Calculated properties

LC-ωPBE-D3(BJ)/SMD//B3LYP-D4 gives the aqueous transformation of the reactants NH2OH and Ga(OH)2(OGa(OH)2(H2O))(H2O) into the products Ga(OH)2(ONH2)(H2O) and Ga(OH)3(H2O) (1 molar in pure water, molecules treated as undissociated, explicit solvent omitted) (remark: checked against only a few measurements) a G(products) − G(reactants) at 25 °C of 14.8 kJ/mol.
LC-ωPBE-D3(BJ)/SMD//B3LYP-D4 predicts that the HF + Ge(OH)4 reaction yielding H2O + GeF(OH)3 in water (1 molar in pure water, molecules treated as undissociated, explicit solvent omitted) (remark: checked against only a few measurements; the continuum hydrates HF too weakly) has a G(products) − G(reactants) at 25 °C of -21.7 kJ/mol.
r²SCAN-D4/SMD//B3LYP-D4 gives the aqueous reaction H13FSi9 (SMILES F[Si]12[SiH2][SiH]3[SiH2][SiH]([SiH2][SiH]1[SiH2]3)[SiH2]2) + H2O2 → H13FOSi9 (SMILES F[Si]12O[SiH]3[SiH2][SiH]([SiH2][SiH]([SiH2]3)[SiH2]1)[SiH2]2) + H2O (1 molar in pure water, molecules treated as undissociated, explicit solvent omitted) (remark: checked against only a few measurements) a G(products) − G(reactants) at 25 °C of -497.1 kJ/mol.
ωB97M-V/C-PCM//B3LYP-D4 predicts that the aqueous reaction H3PO4 + H4O7Si4 (SMILES O[Si]12O[SiH]3O[SiH](O[SiH](O3)O1)O2) → H2O + H5O10PSi4 (SMILES O=P(O)(O)O[Si]12O[SiH]3O[SiH](O[SiH](O3)O1)O2) (undissociated molecules at 1 mol/L in pure water, no explicit solvent) (remark: checked against only a few measurements) has a G(products) − G(reactants) at 25 °C of 18.1 kJ/mol.
PBE0-D3(BJ)/SMD//B3LYP-D4 gives the HF + SiH(SiH3)2(OSiH3) reaction yielding SiHF(SiH3)(OSiH3) + SiH4 in water (1 molar in pure water, molecules treated as undissociated, explicit solvent omitted) (remark: checked against only a few measurements; the continuum hydrates HF too weakly) a G(products) − G(reactants) at 25 °C of -117.6 kJ/mol.
LC-ωPBE-D3(BJ)/SMD//B3LYP-D4 predicts that the aqueous reaction HCl + Sb(OH)2(OSb(OH)2) → SbCl(OH)2 + Sb(OH)3 (undissociated molecules at 1 mol/L in pure water, no explicit solvent) (remark: checked against only a few measurements) has a G(products) − G(reactants) at 25 °C of -44.3 kJ/mol.
PBE0-D3(BJ)/SMD//B3LYP-D4 predicts that the H2O + GeCl3(OGeH3) reaction yielding GeH3(OH) + GeCl3(OH) in water (1 molar in pure water, molecules treated as undissociated, explicit solvent omitted) (remark: checked against only a few measurements) has a G(products) − G(reactants) at 25 °C of 3.7 kJ/mol.
PBE0-D3(BJ)/SMD//B3LYP-D4 predicts that the aqueous transformation of the reactants HF and In(OH)2(OGa(OH)2(H2O))(H2O) into the products GaF(OH)2(H2O) and In(OH)3(H2O) (1 molar in pure water, molecules treated as undissociated, explicit solvent omitted) (remark: checked against only a few measurements; the continuum hydrates HF too weakly) has a G(products) − G(reactants) at 25 °C of -3.1 kJ/mol.
r²SCAN-D4/SMD//B3LYP-D4 gives the H2O + Si(GeH3)(SiH3)2(SiH2OH) reaction yielding SiH2(OH)2 + SiH(GeH3)(SiH3)2 in water (1 molar in pure water, molecules treated as undissociated, explicit solvent omitted) (remark: checked against only a few measurements) a G(products) − G(reactants) at 25 °C of -95.7 kJ/mol.
r²SCAN-D4/SMD//B3LYP-D4 predicts that the aqueous reaction CH3COOH + In(OH)2(AsH2)(H2O) → In(OH)2(OC(O)(CH3))(H2O) + AsH3 (1 molar in pure water, molecules treated as undissociated, explicit solvent omitted) (remark: checked against only a few measurements) has a G(products) − G(reactants) at 25 °C of 15.8 kJ/mol.
r²SCAN-D4/SMD//B3LYP-D4 predicts that the aqueous reaction HF + SiH2(OSiH3)2 → SiH2F(OSiH3) + SiH3(OH) (undissociated molecules at 1 mol/L in pure water, no explicit solvent) (remark: checked against only a few measurements; the continuum hydrates HF too weakly) has a G(products) − G(reactants) at 25 °C of -29.2 kJ/mol.
ωB97M-V/SMD//B3LYP-D4 predicts that the CH3C(O)OOH + GeH(GeH3)(SiH3)2 reaction yielding CH3COOH + GeH(GeH3)(SiH3)(OSiH3) in water (1 molar in pure water, molecules treated as undissociated, explicit solvent omitted) (remark: checked against only a few measurements) has a G(products) − G(reactants) at 25 °C of -416.0 kJ/mol and a Δ_rE (electronic) of -420.8 kJ/mol.
ωB97M-V/SMD//B3LYP-D4 gives the aqueous reaction HF + GeH(OH)(GeH3)2 → GeH4 + GeHF(OH)(GeH3) (undissociated molecules at 1 mol/L in pure water, no explicit solvent) (remark: checked against only a few measurements; the continuum hydrates HF too weakly) a G(products) − G(reactants) at 25 °C of -50.6 kJ/mol and a Δ_rE (electronic) of -41.5 kJ/mol.
LC-ωPBE-D3(BJ)/SMD//B3LYP-D4 gives the Si(CH3)4 + H2O reaction yielding CH4 + Si(OH)(CH3)3 in water (1 molar in pure water, molecules treated as undissociated, explicit solvent omitted) (remark: checked against only a few measurements) a G(products) − G(reactants) at 25 °C of -95.4 kJ/mol.
ωB97M-V/C-PCM//B3LYP-D4 predicts that the reaction H2SO4 + Si(OH)4 → H2O + Si(OH)3(OS(O)2(OH)) in water (1 molar in pure water, molecules treated as undissociated, explicit solvent omitted) (remark: checked against only a few measurements) has a G(products) − G(reactants) at 25 °C of 14.3 kJ/mol.
LC-ωPBE-D3(BJ)/SMD//B3LYP-D4 gives the CH3C(O)OOH + SiH(GeH3)2(SiH3) reaction yielding CH3COOH + SiH(GeH3)(SiH3)(OGeH3) in water (1 molar in pure water, molecules treated as undissociated, explicit solvent omitted) (remark: checked against only a few measurements) a G(products) − G(reactants) at 25 °C of -404.3 kJ/mol.